Computed values

Ga2 Sn1 (I4/mmm) by r2SCAN meta-GGA => plasma frequency ω_p 10.92 eV, root-mean-square Fermi velocity 15.4 ×10⁵ m/s, resistivity–mean free path product (ρλ) 6.63 ×10⁻¹⁶ Ω m², min. plasma freq. 9.42 eV, maximum plasma frequency 11.59 eV, product of bulk resistivity and mean free path (ρ_0λ) along the optimal axis 5.95 ×10⁻¹⁶ Ω m²
I6 Rb1 Sb1 V1 (P312) by r2SCAN+U+rVV10 => net magnetic moment μ 0.00 μ_B/atom
dichromium pentoxide (Cr₂O₅) (P-1) by r2SCAN+U+rVV10 => nearest-neighbour Cr–O distance 1.55 angstrom
Br6 Ca2 Mn1 (C2/m) by r2SCAN+U+rVV10 => electron effective mass parallel to the layers 1.3 m0, density of states effective mass for electrons 4.4 m0, effective density of states for electrons at T = 300 K 2.4e+20 per cm³, CB1–CB2 separation within the CBM spin channel 0.31 eV, effective hole mass 3.0 m0, in-plane m_h* 2.0 m0
NiPdCu (I4mm) by r2SCAN meta-GGA => Ni magnetic moment 0.80 μ_B
Al5 Ca1 Mg7 (Imm2) by r2SCAN meta-GGA => real part of the dielectric constant at a wavelength of 633 nm -27, imaginary part of the dielectric constant at a wavelength of 633 nm 22
Mg1 P2 Pt2 Y1 (P6₃/mmc) by r2SCAN meta-GGA => plasma frequency ω_p 5.01 eV, root-mean-square Fermi velocity 7.30 ×10⁵ m/s, resistivity–mean free path product (ρλ) 15.0 ×10⁻¹⁶ Ω m², min. plasma freq. 4.52 eV, maximum plasma frequency 5.23 eV, product of bulk resistivity and mean free path (ρ_0λ) along the optimal axis 14.0 ×10⁻¹⁶ Ω m²
Ge2 Ir1 Rh1 Y2 (Pmc2₁) by r2SCAN meta-GGA => wavelength of the dip in R(λ) 630 nm, dip reflectance 40 %
BaSrZr2O6 (P4/mmm) by r2SCAN shifted to the HSE06 gap => long-wavelength refractive index 2.00, ε_∞ 4.01, refractive index at 589 nm 2.04, long-wavelength birefringence 0.000, double refraction for 589 nm light 0.000, constringence 37
Cd1 F6 Na1 Y1 (P3) by r2SCAN meta-GGA => average Bader charge of Na 0.91 e, average Bader charge of Y 2.40 e, average Bader charge of Cd 1.54 e, average Bader charge of F -0.81 e
Ca1 Rh3 Si2 (P6/mmm) by r2SCAN meta-GGA => Ca-site V_zz 1.62 ×10²¹ V/m², η_Q(Ca) 0.00, Ca quadrupolar coupling constant C_Q (absolute value) 1.60 MHz, highest Ca NQR frequency 0.342 MHz, Rh-site V_zz 6.48 ×10²¹ V/m², η_Q(Rh) 0.12
Al1 Ir1 Mg1 (P-62m) by r2SCAN meta-GGA => worst-axis ρ_0λ 18.1 ×10⁻¹⁶ Ω m²
Al5 Hf4 Ni2 (P2/m) by r2SCAN meta-GGA => C_abs/V of a small sphere in water (400–700 nm) 13 μm²/μm³, C_abs/V of a small sphere in water (700–1350 nm) 4.8 μm²/μm³
F4 Fr2 Zn1 (I4/mmm) by r2SCAN shifted to the HSE06 gap => photon energy at which the direct absorption coefficient reaches 1 μm⁻¹ 7.18 eV, calculated energy difference ΔE (absorption onset minus band gap) 0.79 eV, photon energy at which the direct absorption coefficient reaches 10 μm⁻¹ 7.73 eV, absorption coefficient at 589 nm from direct transitions 0.00 per μm, ideal solar conversion efficiency of a 0.5 micron thick PV cell without phonon-assisted absorption 0.0 %
In2 La3 Zn4 (C2/m) by r2SCAN meta-GGA => La 5d partial density of states at the Fermi level per eV per La atom 1.00, La 4f partial density of states at the Fermi level per eV per La atom 0.076, Zn 3d partial density of states at the Fermi level per eV per Zn atom 0.010, In 5s partial density of states at the Fermi level per eV per In atom 0.011, In 5p partial density of states at the Fermi level per eV per In atom 0.35
Sn1 Te3 Y4 (Cmmm) by r2SCAN+rVV10 => bulk modulus B 63 GPa
Li1 P7 (I4₁/acd) by r2SCAN meta-GGA => density of states effective mass for electrons 5.9 m0, effective density of states for electrons at T = 300 K 3.6e+20 per cm³, energy separation between the two lowest conduction bands 0.00 eV, effective hole mass 2.6 m0, effective hole mass for density of states calculations 4.8 m0, N_V (300 K) 2.7e+20 per cm³
C8H8Br2CoN4 (I4122) by r2SCAN+rVV10 => average Bader volume of Co 10.3 Å3, average Bader volume of C 10.3 Å3, average Bader volume of N 13.4 Å3, average Bader volume of H 5.5 Å3, average Bader volume of Br 39.1 Å3
Cl4 H2 Sc1 Y1 (P-6m2) by r2SCAN with spin–orbit coupling => r2SCAN band gap with spin-orbit coupling 3.42 eV
Ca4CuIn3 (P4/mmm) by r2SCAN meta-GGA => shear modulus G 21.0 GPa, Young's modulus 53.3 GPa, Poisson ratio (ν) 0.27, D_calc 4.41 g/cm3, B 38.7 GPa, Ranganathan–Ostoja-Starzewski anisotropy index 2.4
Br6 Na1 Tc1 Tl1 (P-31c) by r2SCAN+rVV10 => average Bader volume of Na 9.5 Å3, average Bader volume of Tl 31.8 Å3, average Bader volume of Tc 14.0 Å3, average Bader volume of Br 38.5 Å3
Ge2 Ir1 La1 Pd1 (P4/nmm) by r2SCAN meta-GGA => Pd quadrupolar coupling constant C_Q (absolute value) 26.1 MHz, highest Pd NQR frequency 7.82 MHz
Ir1 Ni1 Rh1 (Imm2) by r2SCAN meta-GGA => calculated bandgap 0.00 eV
LiBaGaN2 (C2/m) by r2SCAN meta-GGA => effective electron mass in the b direction 0.18 m0, electron mass 2° off the a-axis 0.30 m0, electron effective mass in a direction tilted 2 degrees from the perpendicular to the ab plane 0.50 m0
TlFe(PO4)2 (C2/m) by HSE06 hybrid DFT => magnitude of the largest Fe magnetic moment within atomic spheres 4.04 μ_B
Cu2FeSbO6 (P1) by r2SCAN+U => average volume per atom 10.6 Å³ per atom
Ir1 Nb1 Pt1 Rh1 (Pmmm) by r2SCAN meta-GGA (remark: metallic, and in good metals electrons carry most of the heat) => κ_e (Wiedemann–Franz, 300 K) 42 W m-1 K-1, bulk-to-shear modulus ratio 1.87, P-wave velocity V_P 5.60 km s⁻¹, shear wave velocity 3.13 km s⁻¹, average sound velocity 3.49 km s⁻¹, Θ_D 422 K, κ_min 1.1 W m-1 K-1
Ni15 Si4 Ti1 (P4/mmm) by r2SCAN meta-GGA => real part of the dielectric constant at a wavelength of 633 nm -11, imaginary part of the dielectric constant at a wavelength of 633 nm 33
darapskite (Na₃(NO₃)(SO₄)·H₂O) by HSE06 hybrid DFT => calculated bandgap 5.18 eV
Cr3 Ir1 N1 (Pm-3m) by r2SCAN meta-GGA => wavelength of the dip in R(λ) 630 nm, dip reflectance 53 %
Ge3 Ir1 Sc3 (Pnma) by r2SCAN meta-GGA => average Bader charge of Sc 1.52 e, average Bader charge of Ir -1.56 e, average Bader charge of Ge -1.00 e
Br6 In3 Na1 Rb2 (C2/m) by r2SCAN+rVV10 shifted to the HSE06 gap => photon energy at which the direct absorption coefficient reaches 1 μm⁻¹ 3.49 eV, calculated energy difference ΔE (absorption onset minus band gap) 0.25 eV, photon energy at which the direct absorption coefficient reaches 10 μm⁻¹ 4.05 eV, absorption coefficient at 589 nm from direct transitions 0.00 per μm, ideal solar conversion efficiency of a 0.5 micron thick PV cell without phonon-assisted absorption 1.4 %